Computed values

O2 on Ni(111), bare by the mean of r²SCAN and BEEF-vdW → O2 dissociation barrier 0.00 eV, O2 dissociative adsorption energy -4.30 eV, work function before O2 arrives 5.06 eV
O2 on a Pt monolayer on Ir(111) with 3/8 ML of preadsorbed O away from the pair by HSE06 (our DFT code) → O2 dissociation barrier 1.08 eV, O2 dissociative adsorption energy 0.72 eV, work function before O2 arrives 6.43 eV
O2/Nb(110) system without coadsorbates by r²SCAN (our DFT code, free layers: 2, k points: 12, layers: 4) → O2 dissociation barrier 0.00 eV, O2 dissociative adsorption energy -10.11 eV, work function before O2 arrives 4.59 eV
O2 on Ti(0001), bare by HSE06 (VASP) → O2 dissociation barrier 0.00 eV, O2 dissociative adsorption energy -12.84 eV, work function before O2 arrives 4.65 eV